DFT results

At the LDA (VWN) level, Hf5C2N3 [C2/m] (-4.5% biaxial strain in the (001) plane) shows a density of electronic states g(E) within roughly 0.2 eV on either side of the Fermi level of 0.228 states/eV per atom.
At the PBE+rVV10L level, ordered SnSe0.5Te0.5 [Amm2] (remark: doubtful: the gap is so narrow that the bands may be crossed or inverted) shows a theoretical E_g (direct) of 0.457 eV.